First-principles data

With HSEsol, we obtain for a freestanding sheet of 1T-Sc2CCl2 (1L nanosheet) a calculated energy band gap of 1.66 eV.
Calculations on Ga2Al2NAsP2 (Pm) with DFT (r2SCAN) (remark: doubtful) yield a DOS within ~0.4 eV of EF of 0.063 states/eV per atom.
Calculations on ilmenite FeTiO3 with HSEsol yield a largest on-site spin moment of 3.442 μB. When it is measured, the ordered moment is 4 μB (ilmenite, for Fe).
With PET-OMAD-S (machine-learned potential), we obtain for Cs2ClBr (R-3m) a Voigt–Reuss–Hill shear modulus of 6.17 GPa, a Young's modulus E in the Hill approximation of 15.84 GPa, a c11 of 20.28 GPa, a c12 of 7.09 GPa, a c13 of 9.65 GPa and a c33 of 16.48 GPa.